Simulation summary

AgCu3Zn4 (#123), Ga_Cu center (site 3 of 3), site fraction 1/12 | HSE06 | N(E) within ~0.4 eV of EF 0.214 states/eV per atom
Bi2Pd9Zn (#123), neutral Pd_Bi center, simulation box of 24 atoms | HSE12 | N(E) within ~0.4 eV of EF 0.402 states/eV per atom
Al3Ir (#194), Sn_Ir center, doped with 25% tin | optB88-vdW | N(E) within ~0.4 eV of EF 0.231 states/eV per atom
As2AuLaZn (#156), In_Zn center, site fraction 1/9 | PBEsol (remark: doubtful) | N(E) within ~0.4 eV of EF 0.189 states/eV per atom
CaIrSn (#157) | PBEsol | N(E) within ~0.4 eV of EF 0.496 states/eV per atom
Au8BaNi4 (#139), neutral B_i center, simulation box of 26 atoms | r²SCAN | N(E) within ~0.4 eV of EF 0.662 states/eV per atom
AgBaGe2Mg (#119), Zn_Ge center, site fraction 1/18 | GAM | N(E) within ~0.4 eV of EF 0.338 states/eV per atom
GaMg3Y4 (#123), In_Mg center (next to 6 Mg and 8 Y), site fraction 1/12 | optB86b-vdW | N(E) within ~0.4 eV of EF 0.886 states/eV per atom
CoNi3Si7V (#38), As_Si center (site 3 of 5), site fraction 1/14 | PBEsol | N(E) within ~0.4 eV of EF 0.460 states/eV per atom
Sc4Sn3 (#220), neutral Sc_i center, simulation box of 28 atoms | SCAN | N(E) within ~0.4 eV of EF 0.722 states/eV per atom
CrPd14Te (P4/mmm), neutral Pd vacancy (site 1 of 5), 32-atom cell | HSE06 | N(E) within ~0.4 eV of EF 0.604 states/eV per atom | spin polarization ratio near the Fermi energy 45.21 % | max. atomic spin moment ms 3.742 μB
Ba3Mg2Zn (#123) | HSEsol | N(E) within ~0.4 eV of EF 0.779 states/eV per atom
CuAl2-type AgIn2, Al_Ag center, site fraction 1/8 | r²SCAN+rVV10 | N(E) within ~0.4 eV of EF 0.343 states/eV per atom
Ag3La3Zn8 (#12), Hf_La center (site 1 of 2), site fraction 1/6 | PBEsol | N(E) within ~0.4 eV of EF 0.593 states/eV per atom
CMoNTa (#164) | BLYP | N(E) within ~0.4 eV of EF 0.308 states/eV per atom
NbTa4W11 (#115), neutral Va_Ta center (next to 8 W), simulation box of 32 atoms | HSE06 | N(E) within ~0.4 eV of EF 0.459 states/eV per atom
Al5SrZn2 (#71) | HSE03 (remark: doubtful) | N(E) within ~0.4 eV of EF 0.235 states/eV per atom
La3S4 (#220), C_S center, site fraction 1/16 | PBEsol (remark: doubtful: the average over energy may be far from the value at the Fermi level itself, and can even change the other way) | N(E) within ~0.4 eV of EF 0.543 states/eV per atom
Cu5NiPtW (#107) | PBEsol | N(E) within ~0.4 eV of EF 0.822 states/eV per atom | mixing energy relative to WPt6Ni and WCu6Ni in the P4/mmm structure -9.026 meV per atom
HfPdZr2 (#123), neutral Va_Hf center, simulation box of 32 atoms | r²SCAN-L | N(E) within ~0.4 eV of EF 1.011 states/eV per atom
CsCuF3 (I4/mcm), neutral F vacancy (6-fold site), 30-atom cell | mTASK | N(E) within ~0.4 eV of EF 0.240 states/eV per atom
Au4Ba3 (#148), neutral Va_Au center (site 2 of 3), simulation box of 28 atoms | PBEsol | N(E) within ~0.4 eV of EF 0.588 states/eV per atom
ordered Hf0.5Zr0.5SeTe (#164), neutral Hf_Zr center, simulation box of 48 atoms | optB88-vdW | N(E) within ~0.4 eV of EF 0.193 states/eV per atom
CuSc3Si2Zn3 (#157), Sn_Si center, site fraction 1/6 | MS-PBEl | N(E) within ~0.4 eV of EF 0.306 states/eV per atom
FLaPRh (#129), neutral P_Rh center, simulation box of 32 atoms | optB88-vdW | N(E) within ~0.4 eV of EF 0.408 states/eV per atom
Ca6GaZn5 (#12) | TM | N(E) within ~0.4 eV of EF 0.612 states/eV per atom
Al7Cu3Ni4 (#38), Zn_Ni center (site 3 of 4), doped with 25% zinc | r²SCAN+rVV10 | N(E) within ~0.4 eV of EF 0.279 states/eV per atom
Ta2Ru (Cmcm), neutral Ru vacancy, 36-atom cell | PBEsol | N(E) within ~0.4 eV of EF 0.743 states/eV per atom
B27 SiTi, Ag_Si center, site fraction 1/16 | r²SCAN | N(E) within ~0.4 eV of EF 0.478 states/eV per atom
fluorite-type NiSi2, Mo_Ni center, site fraction 1/16 | r²SCAN+rVV10 (remark: doubtful) | N(E) within ~0.4 eV of EF 0.266 states/eV per atom
CoPt2Al (P4/mmm), neutral Co vacancy, 32-atom cell | r²SCAN | N(E) within ~0.4 eV of EF 0.389 states/eV per atom | spin polarization ratio near the Fermi energy -36.05 % | total magnetic moment per cell 14.22 μB | max. atomic spin moment ms 2.029 μB
L10 IrNb | r²SCAN | N(E) within ~0.4 eV of EF 0.789 states/eV per atom